DFT results

Calculations on orthorhombic YScB$_{4}$ (Immm, no. 71) with r²SCAN yield a CIELAB lightness of 67, an a* coordinate in CIELAB color space of -4, a b* of -1 and a C*$_{ab}$ of 4.